{"formula": "Zn at the bcc Mo Σ19 (116)[11̄0] symmetric tilt boundary", "case": "substituted for the most compressed Mo atom, one solute atom per 0.61 nm² of grain boundary", "xc": "DFT (r2SCAN)", "remark": "this method missed its lab check", "solute segregation energy, referenced to a substitutional site in bulk Mo (negative values favour segregation) [eV]": -1.02}